| Crystal | System | Theory | Remark | Single-atom removal energy, referenced to an isolated adatom on the surface [eV] |
|---|---|---|---|---|
| 3-atom Cu cluster on bare Si0.5Ge0.5(100), with buckled dimers (p(2×2)) | lowest-energy geometry found, no chemical reaction with the support | DFT (PBEsol) | the same calculation in r2SCAN+rVV10 missed its lab check; an atom lies within the surface; may include a change of the surface itself | 0.57 |